Computed values

amorphous mixed oxide of indium, gallium and zinc in the atomic proportions 3:2:1, In atom (bonded to 6 O; 2.57 Å from the defect) at interstitial H (charge +1; as a hydroxyl; nearest metals Zn at 2.4 Å, In at 2.6 Å, Zn at 2.8 Å, Ga at 3.2 Å and Ga at 3.4 Å) by DFT (r2SCAN) (remark: not checked against measurements; a learned potential made the glass; without the cell's charged background, about 0.2 eV higher per unit of positive charge; with the core hole its sign may differ) -> initial-state indium 1s core-electron binding energy minus its mean value in the film without defects 0.03 eV, In 1s BE shift (initial state only, same atom, defective minus pristine) 0.06 eV
SnSSe-on-PtSe2 bilayer, AbC BcA stacked, with the SnSSe layer ordered S-Sn-Se upward, stacking order: bottom → top, anions: uppercase, in-plane lattices: strained to match by optB86b-vdW (remark: not checked against measurements; sensitive to the choice of valence shells) -> ΔE_stack vs. AbC AbC 12.33 meV per unit cell, spacing of the atomic planes bounding the van der Waals gap 2.887 Å
the reaction Si3H8* → SiH3SiHSiH3* + H* on Ni/Si-terminated NiSi(010) (axes b < a < c) by optB88-vdW//rev-vdW-DF2 (remark: not checked against measurements; an adsorbate has partly split; the surface itself rearranges) -> ΔE of reaction with adsorbates at infinite separation -0.89 eV
oxidation of the Si–Ge bond in the SiGe cluster model Si(GeH3)(OH)2-GeH3 by H2O2 in aqueous solution, multistep oxidation in 1 M etchant with 6 extra explicit solvent waters by PBE0-D3(BJ)/SMD//B3LYP-D4 (remark: this method missed its lab check; ωB97M-V's barriers for Ge and SiGe are far above those from measured etch rates) -> Gibbs energy of activation at 25 °C taken as the largest increase from the reactants or any preceding minimum 67.5 kJ mol⁻¹, log10 of the reaction rate per bond in 1/s from the Eyring equation at 25 °C with 1 M etchant 1.0
bixbyite In2O3, Mo_In–N_O complex, charge +1, spin 1/2, on the In site with 6 O at a mean 2.19 Å, about C1 symmetry, nucleus: In with 6 O at 2.12 to 2.27 Å, 3.4 Å from the atom with the most spin by hybrid DFT (HSE06) (remark: the isotropic part lacks core polarization) -> ¹¹⁵In HFC tensor principal value closest to zero 191 MHz, intermediate-magnitude principal value of the ¹¹⁵In hyperfine tensor 191 MHz, largest-magnitude principal value of the ¹¹⁵In hyperfine tensor 204 MHz
first-order saddle point on the gas-phase protolysis pathway from WF3I3 + HI to WF2I4 + HF, along the singlet reaction coordinate by ωB97X-D3(BJ) -> magnitude of the imaginary wavenumber 699 cm⁻¹, Hirshfeld partial charge summed over the first reactant's atoms 0.03 e
surface reaction SiH3OCH3(a) → CH3O(a) + SiH3(a) on ZrSi2(021) terminated by Si (cell with c < a < b) by RPBE//rev-vdW-DF2 (remark: not checked against measurements) -> ΔE of reaction with adsorbates at infinite separation -1.33 eV
molybdenum vacancy close to the a-HfO2/ML-MoS2 interface, in monolayer MoS2, 3.0 Å from interface 1, coordinated by 6 S by HSE06+D3(BJ) (remark: one site in one model; includes a wider rearrangement of the stack; the carrier is trapped on other atoms nearby; not converged with the cell's size; this method missed its lab check) -> effective U for charge state +3 0.59 eV, effective U for charge state +2 0.10 eV, effective U for charge state +1 0.51 eV, effective U for charge state 0 0.23 eV, effective U for charge state -1 -0.13 eV